First-principles data

* gas-phase ion-pair formation e⁻ + NiCp(allyl) → NiCp⁺ + allyl⁻ + e⁻: ωB97M-V//ωB97X-D3(BJ) (remark: not checked against measurements) thermochemical threshold energy at 0 K 9.25 eV
* gas-phase dissociative electron attachment e⁻ + AlMe2(NH3) → AlMe(NH3) + CH3⁻: PBE0-D3(BJ)//ωB97X-D3(BJ) (remark: not checked against measurements) thermochemical threshold energy at 0 K 2.44 eV
* the gas-phase dissociative electron attachment e⁻ + SnMe2I → SnMe2⁻ + I: ωB97M-V//ωB97X-D3(BJ) (remark: not checked against measurements) thermochemical threshold energy at 0 K 1.04 eV
* the gas-phase dissociative ionization e⁻ + RuH2(CO)2 → RuH(CO)2 + H⁺ + 2 e⁻: B2GP-PLYP-D3(BJ)//ωB97X-D3(BJ) (remark: not checked against measurements) thermochemical threshold energy at 0 K 16.51 eV
* the gas-phase dissociative ionization e⁻ + IrOBr2 → IrOBr + Br⁺ + 2 e⁻: ωB97M-V//ωB97X-D3(BJ) (remark: not checked against measurements; includes a large, rough spin-orbit shift) thermochemical threshold energy at 0 K 14.22 eV
* gas-phase ion-pair formation e⁻ + Rh(MeCp)(C4H6) → Rh(MeCp)⁻ + 1,3-C4H6⁺ + e⁻, ligand: butadiene: r2SCAN-D4//ωB97X-D3(BJ) (remark: not checked against measurements; the double hybrid and the other functionals disagree) thermochemical threshold energy at 0 K 11.42 eV
* EI fragmentation pathway SbI + e⁻ → Sb⁺ + I + 2e⁻ (gas phase): B2GP-PLYP-D3(BJ)//ωB97X-D3(BJ) (remark: not checked against measurements; an atom's spin-orbit lowering may be too small) thermochemical threshold energy at 0 K 10.70 eV
* gas-phase dissociative ionization e⁻ + BH(OtBu) → BH + OtBu⁺ (rearranged) + 2 e⁻: PBE0-D3(BJ)//ωB97X-D3(BJ) (remark: not checked against measurements) thermochemical threshold energy at 0 K 11.27 eV
* gas-phase dissociative electron attachment e⁻ + Si(OMe)3(OEt) → Si(OMe)2(OEt)⁻ + OCH3: r2SCAN-D4//ωB97X-D3(BJ) (remark: not checked against measurements) thermochemical threshold energy at 0 K 3.72 eV
* dissociative electron ionisation of an isolated ZrH$_3$ molecule giving neutral ZrH$_2$, H⁺ and 2 outgoing electrons: r2SCAN-D4//ωB97X-D3(BJ) (remark: not checked against measurements) thermochemical threshold energy at 0 K 16.58 eV
* the gas-phase dissociative ionization e⁻ + CF3CH2CF3 → CF3CHCF3 + H⁺ + 2 e⁻, parent molecule: 1,1,1,3,3,3-hexafluoropropane: CCSD(T)//ωB97X-D3(BJ) thermochemical threshold energy at 0 K 18.11 eV
* gas-phase ion-pair formation e⁻ + GeMe3(tBu) → GeMe2(tBu)⁺ + CH3⁻ + e⁻: PBE0-D3(BJ)//ωB97X-D3(BJ) (remark: not checked against measurements) thermochemical threshold energy at 0 K 9.50 eV
* dissociative electron capture by gaseous GaHF$_2$ to give GaHF⁻ and atomic fluorine: PBE0-D3(BJ)//ωB97X-D3(BJ) (remark: not checked against measurements) thermochemical threshold energy at 0 K 3.63 eV
* gas-phase ion-pair formation e⁻ + Zr(OtBu)4 → Zr(OtBu)3⁺ + OtBu⁻ + e⁻: B2GP-PLYP-D3(BJ)//ωB97X-D3(BJ) (remark: not checked against measurements) thermochemical threshold energy at 0 K 8.80 eV
* O⁻ + Mn(OH)$_2$⁺ ion-pair channel of gas-phase MnO(OH)$_2$ under electron impact: ωB97M-V//ωB97X-D3(BJ) (remark: not checked against measurements; unsure, as CCSD(T) disagrees) thermochemical threshold energy at 0 K 10.66 eV
* reaction W(CO)$_4$(N$_2$)(g) + e⁻ → W(CO)$_3$(N$_2$)(g) + CO⁺(g) + 2e⁻: B2GP-PLYP-D3(BJ)//ωB97X-D3(BJ) (remark: not checked against measurements) thermochemical threshold energy at 0 K 15.99 eV